Within PBEsol on HSE06 geometries, gallium substituting for tin in rutile SnO2 (charge +1, spin 1, about C2v symmetry, nucleus: Sn with 6 O at 2.06 to 2.07 Å, 4.68 Å from the atom with the most spin, mean of 2 alike) (remark: not a gapped ground state in this method; the isotropic part lacks core polarization) is found to have an isotropic ¹¹⁹Sn hyperfine coupling constant A_iso of 15.5 MHz and an anisotropic part (A∥ − a)/2 of the ¹¹⁹Sn hyperfine interaction of 0.20 MHz.